Simulation summary

crystal, symmetry, case, functional, result
Hf2BF2, P-3m1, -, r²SCAN+rVV10, heat of formation -2.3 eV/atom
TiMn2Ge2, "I4/mmm, no. 139", "double counting: fixed, kelvin: 600", PBEsol+DMFT at 600 K with a fixed double counting, magnetic-ion contribution to the states at the poorer edge of the DMFT gap (0 if there is no gap or a wide band sets it) 0.0 %